First-principles data

DFT (r2SCAN) gives beta-AgAlO₂ a bulk modulus of 122 GPa.
r²SCAN+rVV10 predicts that cubic Ba₄GeAs₄ (space group P4̄3n, cubic) has a κL along a at 300 K (BTE, r2SCAN) of 1.38 W/m-K, a phonon thermal conductivity along b at 300 K from r²SCAN Boltzmann transport calculations of 1.38 W/m-K, a c-axis phonon thermal conductivity κph at T = 300 K (Boltzmann transport equation, r²SCAN meta-GGA) of 1.38 W/m-K, a mean free path above which phonons carry half of the heat at 300 K (Boltzmann transport, r²SCAN) of 70.5 nm, an isotopically pure average lattice thermal conductivity at 300 K (r2SCAN, BTE) of 1.38 W/m-K and a 4ph scattering rate Γ_4ph normalised by the total rate for heat-carrying modes at 300 K (BTE with r2SCAN force constants) of 2.8 %.